RPA@PBEsol run on antiperovskite ZnCo₃N (remark: doubtful: it includes the strain energy of another functional's geometry) finished: formation energy referenced to the Pm3̄m phases of Co₄N and Zn₄N = -179.2 meV atom⁻¹